Calculated properties

Crystal & Space group & Method & Result \\
\hline
WN2Cl4 & I4/m & r2SCAN+U+rVV10 & calculated density 3.75 g cm⁻³; energy relative to competing phases 104 meV/atom \\
SrSeO3 & P21/m & DFT-r2SCAN & magnetic moment per atom 0.00 μ_B/atom \\